First-principles data

Q: What does optB88-vdW//rev-vdW-DF2 give for BF adsorbed on the Rh(100) surface (remark: the same calculation in rev-vdW-DF2 missed its lab check)?
A: The formation energy (gas-phase references: BH3, HF, H2) is -3.30 eV.

Q: What does r2SCAN+rVV10//rev-vdW-DF2 give for atomic O adsorbed on Al-terminated γ-TiAl(110) precovered with 17.5 Al per nm² (surface cell area 1.37 nm²) (remark: the same calculation in rev-vdW-DF2 missed its lab check on clean surfaces; the slab's lower magnetic state isn't used)?
A: The formation energy ΔE_f with respect to gaseous H2O and H2 is -1.93 eV and the adsorption energy penalty vs. the clean surface (positive = weaker binding) is 0.16 eV.

Q: What does rev-vdW-DF2 give for SiH2I adsorbed on Ru/Si-terminated CsCl-type RuSi(110) precovered with 7.2 Cl per nm² (0.97 nm² cell) (remark: this method missed its lab check on clean surfaces; the surface itself rearranges; the layer rearranges into a higher form than its reference, and a lower one may exist)?
A: The formation energy (gas-phase references: SiH4, HI, H2) is -1.56 eV and the adsorption energy penalty vs. the clean surface (positive = weaker binding) is 0.75 eV.

Task: estimate the DFT (r2SCAN) result for fluorine interstitial (F_i) in amorphous InGaZnO4 (site where it relaxes to a fluoride ion in the -1 charge state, d(F–Zn) = 1.98, 2.10, 2.28 Å, E_F = E_C, μ_F = ½E(F2)) (remark: a learned potential made the glass; not checked against measurements; one site in one model).
Answer: E_form, charge state -1 -3.25 eV

Task: estimate the HSE06 (relaxed in HSE06) result for fluorine substituting for oxygen in amorphous indium zinc oxide with In:Zn = 1:2 (O site, pre-defect bonds 1.96/2.03 Å to Zn and 2.06/2.46 Å to In, E_F = E_C, vs. ½F2 and ½O2) (remark: a learned potential made the glass; not checked against measurements; one site in one model).
Answer: E_form, charge state +1 -1.82 eV

Q: What does optB88-vdW//rev-vdW-DF2 give for atomic O adsorbed on Mo(110) precovered with 2.3 acac per nm² (1.75 nm² cell, acac: acetylacetonate) (remark: the same calculation in rev-vdW-DF2 missed its lab check on clean surfaces; the layer has a lower arrangement that the search missed)?
A: The formation energy ΔE_f with respect to gaseous H2O and H2 is -1.75 eV.

Task: estimate the optB88-vdW//rev-vdW-DF2 result for atomic O adsorbed on Ru(10-15) precovered with 1.2 dmbd per nm² (1.69 nm² cell, dmbd: 2,3-dimethylbutadiene) (remark: the same calculation in rev-vdW-DF2 missed its lab check on clean surfaces).
Answer: formation energy ΔE_f with respect to gaseous H2O and H2 -0.92 eV

Q: What does RPBE//rev-vdW-DF2 give for CHNH adsorbed on Al/Cu-terminated η2-CuAl(001) (axes b < c < a) (remark: the same calculation in rev-vdW-DF2 missed its lab check)?
A: The formation energy (gas-phase references: CH4, NH3, H2) is 1.49 eV.

Q: What does HISS give for interstitial Cu near the interface of amorphous Al2O3 on amorphous InGa3Zn2O8 (1.0 Å into the amorphous InGa3Zn2O8 from interface 2, bonded to 4 O at charge +3, bonded to 2 O at charge +1, Fermi level at the VBM of amorphous InGa3Zn2O8, against fcc Cu) (remark: one site in one model; includes a wider rearrangement of the stack; the defect moves or rebonds away from this site; not converged with the cell's size; a hybrid's energy for a metal is a doubtful reference; not checked against measurements)?
A: The E_form(q = +3) is -6.15 eV and the E_form(q = +2) is -5.66 eV.

Task: estimate the DD-PBE0 result for fluorine interstitial defect in amorphous In-Ga-Zn oxide of metal composition In:Ga:Zn = 3:1:2 (at a site where it rests at charge -1 as a fluoride ion, with F bonded to In at 2.18 Å, Ga at 2.32 Å, In at 2.34 Å, Zn at 2.50 Å, Fermi level at the conduction band minimum, against ½F2) (remark: a learned potential made the glass; not checked against measurements; one site in one model).
Answer: E_form, charge state -1 -3.15 eV

Q: What does HISS give for a Si vacancy near the interface of SiO2 on relaxed Si0.25Ge0.75(001) (1.0 Å into the Si0.25Ge0.75 from interface 1, at a site bonded to 1 Ge + 1 O + 2 Si, Fermi level at the VBM of Si0.25Ge0.75, against Si) (remark: one site in one model; a nearby site is lower; a lower state of another sort isn't counted; includes a wider rearrangement of the stack; its rebonding leaves an atom further out short of a bond; not checked against measurements)?
A: The E_form(q = 0) is 2.96 eV.

Q: What does rev-vdW-DF2 give for CH2CCHC adsorbed on the Ir(100) surface (remark: this method missed its lab check)?
A: The formation energy ΔE_f with respect to gaseous CH4 and H2 is 3.49 eV.

Q: What does hybrid DFT (HSE06) give for N_O defect near the interface between amorphous Al2O3 and the amorphous InGaZn4O7 beneath it (0.0 Å into the amorphous Al2O3 from interface 1, at a site bonded to 2 Al + 2 Zn, Fermi level at the VBM of amorphous InGaZn4O7, against N2 molecules and O2 molecules) (remark: one site in one model; not converged with the cell's size; not checked against measurements)?
A: The E_form(q = +1) is 3.27 eV.

Task: estimate the hybrid DFT (HSE06) result for an O vacancy near the interface of nitrided SiO2 on 4H-SiC(11-20) (2.6 Å into the amorphous SiO2 from interface 1, at a site bonded to 2 Si, Fermi level at the VBM of 4H-SiC, against O2 molecules) (remark: one site in one model; not checked against measurements).
Answer: E_form(q = 0) 5.25 eV

Task: estimate the hybrid DFT (HSE06) result for interstitial H near the interface of Si3N4 on the polar faces of GaN (2.7 Å into the amorphous Si3N4 from interface 1, the Ga face, (0001), of GaN against Si3N4, bonded to 1 N at charge +2, bonded to 1 Si at charge -1, Fermi level at the VBM of GaN, against H2 molecules) (remark: one site in one model; the defect moves or rebonds away from this site; not checked against measurements).
Answer: E_form(q = +2) -2.39 eV and E_form(q = +1) -2.54 eV

Task: estimate the rev-vdW-DF2 result for CHNHC/CoSi2(110) with mixed Co/Si termination (remark: this method missed its lab check).
Answer: formation energy (gas-phase references: CH4, NH3, H2) 2.98 eV

Q: What does HISS give for a gallium vacancy near the interface of SiO2 with the two polar faces of GaN (depth 5.9 Å in GaN, interface 1, Ga-polar (0001) surface of GaN facing SiO2, 4 N first neighbours, Fermi level at GaN VBM, relative to α-Ga) (remark: one site in one model; a broken-symmetry spin state; a hybrid's energy for a metal is a doubtful reference; not checked against measurements)?
A: The E_form(q = +1) is 6.74 eV.

Q: What does hybrid DFT (HSE06) give for hydrogen interstitial (H_i) in amorphous In-Zn oxide with In:Zn = 2:1 (mean over 5 sites with 2 In around the hydroxyl's O, Fermi level at the conduction band minimum, against ½H2) (remark: a learned potential made the glass; not checked against measurements)?
A: The E_form, charge state +1 is -1.48 eV.

Q: What does HISS give for oxygen interstitial near the heterointerface of an amorphous HfO2 film on amorphous SiO2 (6.0 Å inside a-HfO2 from interface 1, coordinated by 2 O (q = +2) or 3 Hf (q = -2), E_F = E_V of a-HfO2, O2 molecule reference) (remark: one site in one model; not checked against measurements)?
A: The E_form(q = +2) is -2.78 eV, the E_form(q = +1) is -1.01 eV and the E_form(q = 0) is 0.87 eV.

Q: What does HISS give for an O vacancy near the interface of amorphous Al2O3 on monolayer MoS2 (within amorphous Al2O3 at 2.1 Å from interface 1, bonded neighbors of site: 3 Al, E_F − E_V(monolayer MoS2) = 0, vs. molecular O2) (remark: one site in one model; not converged with the cell's size; not checked against measurements)?
A: The E_form(q = +1) is 4.73 eV and the E_form(q = 0) is 6.64 eV.

Task: estimate the DFT (r2SCAN) result for V_Si near the interface of ZrO2/SiO2 on Si(001) (interface 1, upper Si (001) face/SiO2, 7.2 Å on the Si side, 4 Si coordination at the site, E_F = E_V of Si, vs. Si) (remark: one site in one model; a nearby site is lower; a lower state of another sort isn't counted; not checked against measurements).
Answer: E_form(q = +2) 4.15 eV, E_form(q = +1) 3.87 eV and E_form(q = 0) 3.96 eV

Task: estimate the DFT (r2SCAN) result for one F atom replacing one O atom in amorphous In-Ga-Zn oxide (In:Ga:Zn atomic ratio 5:1:3) (O position, pre-defect bond distances (Å): 1.99 (Zn), 2.08 (In), 2.12 (Zn), 2.19 (In), E_C − E_F = 0, ref. ½F2 and ½O2) (remark: a learned potential made the glass; not checked against measurements; one site in one model; may include the glass's own relaxation).
Answer: E_form, charge state +1 -1.42 eV

Q: What does DFT (r2SCAN) give for In on Si's site near the interface of amorphous SiO2 on amorphous InGaZnO4 (2.1 Å into the amorphous SiO2 from interface 2, at a site bonded to 4 O, Fermi level at the VBM of amorphous InGaZnO4, against tetragonal In and Si) (remark: one site in one model; includes a wider rearrangement of the stack; not converged with the cell's size; not checked against measurements)?
A: The E_form(q = +1) is 5.26 eV, the E_form(q = 0) is 5.63 eV and the E_form(q = -1) is 5.72 eV.

Task: estimate the DFT (r2SCAN) result for oxygen interstitial near the heterointerface of an amorphous Al2O3 film on amorphous InGaZnO4 (1.5 Å into the amorphous InGaZnO4 from interface 2, bonded to 1 Al + 1 O at charge 0, bonded to 1 Al + 2 In at charge -2, Fermi level at the VBM of amorphous InGaZnO4, against O2 molecules) (remark: one site in one model; includes a wider rearrangement of the stack; not converged with the cell's size; not checked against measurements).
Answer: E_form(q = -2) 2.12 eV

Task: estimate the hybrid DFT (HSE06) result for an oxygen vacancy (V_O) in the vicinity of the β-Ga2O3(-201)/amorphous Al2O3 interface (3.4 Å into the amorphous Al2O3 from interface 1, at a site bonded to 3 Al, Fermi level at the VBM of β-Ga2O3, against O2 molecules) (remark: one site in one model; a lower structure may be missing; not checked against measurements).
Answer: E_form(q = +2) -2.34 eV

Task: estimate the r2SCAN+rVV10//rev-vdW-DF2 result for CH2 adsorbed on the CH3-precovered Si-terminated NiSi2(111) surface (5.2 CH3/nm²) (surface cell area 1.15 nm²) (remark: the same calculation in rev-vdW-DF2 missed its lab check on clean surfaces).
Answer: formation energy ΔE_f with respect to gaseous CH4 and H2 1.12 eV and adsorption energy penalty vs. the clean surface (positive = weaker binding) -0.01 eV

Task: estimate the DD-PBE0 result for interstitial O in amorphous In-Ga-Zn oxide (In:Ga:Zn = 2:1:3) (at a site where it rests at charge 0 as a peroxide ion, with O bonded to Zn at 1.95 Å, Zn at 2.13 Å, In at 2.24 Å, and O bonded to Zn at 2.02 Å, Ga at 2.16 Å, Zn at 2.47 Å, Fermi level at the conduction band minimum, against ½O2) (remark: a learned potential made the glass; not checked against measurements, and a related check on crystals missed; a single hole may be bound too weakly; one site in one model; a lower form of another sort isn't counted).
Answer: E_form, charge state -1 0.37 eV

Task: estimate the r2SCAN+rVV10//rev-vdW-DF2 result for cyclo[CCCH2CCHCHCHCH] adsorbate on the Al/Cu-terminated (101) surface of the θ phase of CuAl2 (remark: the same calculation in rev-vdW-DF2 missed its lab check).
Answer: formation energy ΔE_f with respect to gaseous CH4 and H2 11.51 eV

Task: estimate the optB88-vdW//rev-vdW-DF2 result for CHCHCHCHCCH adsorbed on the W(110) surface (remark: the same calculation in rev-vdW-DF2 missed its lab check).
Answer: formation energy ΔE_f with respect to gaseous CH4 and H2 3.45 eV

Task: estimate the hybrid DFT (HSE06) result for a Ge monovacancy near the interface between Al2O3 and Ge(001) (interface 1, upper Ge (001) face/Al2O3, 7.6 Å on the Ge side, 4 Ge coordination at the site, E_F = E_V of Ge, vs. Ge) (remark: one site in one model; a nearby site is lower; a lower state of another sort isn't counted; not converged with the cell's size; not checked against measurements).
Answer: E_form(q = -3) 3.54 eV

Task: estimate the r2SCAN+rVV10//rev-vdW-DF2 result for SiHI2 on Ni/Si-terminated NiSi(111) + 1.3 iPr-amd/nm² precoverage (1.54 nm² cell, iPr-amd: N,N'-diisopropylacetamidinate) (remark: the same calculation in rev-vdW-DF2 missed its lab check on clean surfaces).
Answer: formation energy (gas-phase references: HI, SiH4, H2) -2.79 eV

Q: What does r2SCAN+rVV10//rev-vdW-DF2 give for CH3CH(CH2)NC(CH3)NCH(CH3)CH3_ad on the mixed Co–Si termination of CoSi(100) already covered by Si adatoms at an areal density of 15.4 nm⁻² (surface cell area 1.56 nm²) (remark: the same calculation in rev-vdW-DF2 missed its lab check on clean surfaces; the surface itself rearranges; the layer rearranges into a lower form than its reference; an adsorbed state may be short-lived; the layer is metastable; the slab's lower magnetic state isn't used)?
A: The formation energy (gas-phase references: CH4, NH3, H2) is 6.12 eV and the adsorption energy penalty vs. the clean surface (positive = weaker binding) is 0.46 eV.